AgRhCo (space group Pmm2) was studied in PET-OMat-S (machine-learned potential), where its Debye temperature ΘD from the average sound velocity equals 303.8 K.
tetragonal Nb2CoIrSi2 (space group P-4m2) (1 + 1 superlattice) was studied in DFT (r2SCAN), where its Debye temperature ΘD from the average sound velocity equals 458.0 K.
Within DFT (r2SCAN), cubic Cu3FeSe4 (space group P-43m) is found to have a Debye temperature ΘD from the average sound velocity of 214.2 K.
rhombohedral V3Cr3Sn2 (space group R32) (1 + 1 superlattice) was studied in SevenNet-0 (machine-learned potential), where its Debye temperature ΘD from the average sound velocity equals 278.4 K.
orthorhombic Lu2NiIrAl4 (space group Amm2) (1 + 1 superlattice) was studied in MACE-MPA-0 (machine-learned potential), where its Debye temperature ΘD from the average sound velocity equals 324.5 K.
orthorhombic Ag2SiTeSe2 (space group Cmc21) was studied in SevenNet-0+D3(BJ) (machine-learned potential) (remark: doubtful: it relaxed to a cell whose proportions differ from the given one's by over 8%), where its Debye temperature ΘD from the average sound velocity equals 135.7 K.
orthorhombic CuInSeS (space group Pmm2) (1 + 1 superlattice) was studied in BEEF-vdW, where its Debye temperature ΘD from the average sound velocity equals 240.8 K.
Within BLYP+U, MgZnS2 (space group P3m1) (2 + 2 superlattice) is found to have a Debye temperature ΘD from the average sound velocity of 355.1 K.
YInN (space group P3m1) (2 + 2 superlattice) was studied in PET-OMat-S (machine-learned potential), where its Debye temperature ΘD from the average sound velocity equals 329.6 K.
orthorhombic CrV2C (space group Cmcm) was studied in SevenNet-0 (machine-learned potential) (remark: doubtful: it relaxed to a cell whose proportions differ from the given one's by over 8%), where its Debye temperature ΘD from the average sound velocity equals 462.5 K.
monoclinic MoCoNi3 (space group Cm) was studied in MACE-MPA-0 (machine-learned potential), where its Debye temperature ΘD from the average sound velocity equals 480.0 K.
orthorhombic CuNiO2 (space group Pmmm) (3 + 3 superlattice) was studied in DFT (PBEsol), where its Debye temperature ΘD from the average sound velocity equals 366.5 K.
tetragonal Hf2Zr2MnFe3 (space group P4mm) (2 + 2 superlattice) was studied in MACE-MPA-0 (machine-learned potential), where its Debye temperature ΘD from the average sound velocity equals 353.5 K.
Within PET-OMat-S (machine-learned potential), Ag4SiGeS2Te4 (space group Cm) (1 + 1 superlattice) is found to have a Debye temperature ΘD from the average sound velocity of 147.5 K.
Within PET-MAD-S 1.6 (machine-learned potential), orthorhombic LaPdAl2 (space group Cmcm) is found to have a Debye temperature ΘD from the average sound velocity of 268.6 K.
monoclinic AgAuAl2 (space group Pm) (1 + 1 superlattice) was studied in MACE-MPA-0 (machine-learned potential), where its Debye temperature ΘD from the average sound velocity equals 242.0 K.
trigonal SrCaAu2Bi2 (space group P3m1) (1 + 1 superlattice) was studied in SevenNet-0 (machine-learned potential), where its Debye temperature ΘD from the average sound velocity equals 127.8 K.
Within SevenNet-l3i5+D3(BJ) (machine-learned potential), Lu2TaNbO8 (space group C2) (1 + 1 superlattice) is found to have a Debye temperature ΘD from the average sound velocity of 410.6 K.
rhombohedral ordered Mo0.5W0.5B2 (space group R3m) (1 + 1 superlattice) was studied in SevenNet-l3i5 (machine-learned potential), where its Debye temperature ΘD from the average sound velocity equals 591.0 K.
Within SevenNet-l3i5 (machine-learned potential), tetragonal LaSmMn2Ga2 (space group P4mm) (1 + 1 superlattice) is found to have a Debye temperature ΘD from the average sound velocity of 174.9 K.
orthorhombic Mg2La3Ga (space group Cmmm) was studied in SevenNet-l3i5 (machine-learned potential), where its Debye temperature ΘD from the average sound velocity equals 147.0 K.
Within SevenNet-0 (machine-learned potential), HfZrTiN (space group Cm) (1 + 1 superlattice) is found to have a Debye temperature ΘD from the average sound velocity of 271.2 K.
tetragonal ordered NbAl0.5Ga0.5 (space group I-4m2) (1 + 1 superlattice) was studied in PET-OMat-S (machine-learned potential), where its Debye temperature ΘD from the average sound velocity equals 412.1 K.
Within PET-OMat-S (machine-learned potential), Cs2LaScCd2S6 (space group C2/m) (1 + 1 superlattice) is found to have a Debye temperature ΘD from the average sound velocity of 199.7 K.